Computed values

We ran r2SCAN on r2SCAN+rVV10 geometries on an In atom (in C4H10In; bonded to 2 C, and to 2 O of the surface) of reacted InEt3 (split into C4H10In (on O) and C2H5 (on In)) on pristine am-InGaZnO₄ surface (adsorbed at an areal density of 0.86/nm²) (remark: one small patch, and a learned potential made the glass; other products may be lower) and found that its ground-state partial charge on In from Bader analysis is 1.37 e, its net Bader charge of the core-ionized indium atom, core-hole charge included is 1.73 e and its increase in the adsorbate's Bader electron population with the core hole (an overestimate of the charge transfer) is 0.21.

We ran r2SCAN ΔSCF on r2SCAN+rVV10 geometries on a Zr atom (in a molecule with no bond to the surface; bonded to 4 N) of intact adsorbed Zr(NMe2)4 on amorphous SiO₂ with a surface Si-CH₃ density of 4.1 nm⁻² (adsorbed at an areal density of 0.69/nm²) (remark: its lab check passed, but had no case like this; one small patch, and a learned potential made the glass; its calibration, in a metal, may not carry over; less sure for a transition metal in a compound) and found that its binding energy Eb of the zirconium 3d5/2 level with respect to the vacuum level of the surface without adsorbates (calibrated to one measured line) is 184.55 eV.

We ran HSE06+D3(BJ)//r2SCAN+rVV10 on a 4-atom Ni cluster on bare monoclinic HfO2(-111) (lowest form found, unreacted with the surface) (remark: the same calculation in r2SCAN+rVV10 missed its lab check) and found that its binding energy per atom relative to free atoms (positive = bound) is 2.59 eV and its dissociation energy into adsorbed 2-atom and 2-atom clusters is 0.68 eV.

When a C atom (bonded to O and Ru, and to 3 Ru of the surface; one of 3 alike) of intact adsorbed tricarbonyl(2,3-dimethylbutadiene)ruthenium on clean (0001) surface of ruthenium (adsorbed at an areal density of 0.99/nm²) is calculated with RPBE ΔSCF on r2SCAN+rVV10 geometries (remark: its lab check passed, but had no case like this; at best metastable, as a reacted form is lower), the binding energy of the C 1s photoemission line (zero at the Fermi level, calibrated using one measured line) is 285.35 eV.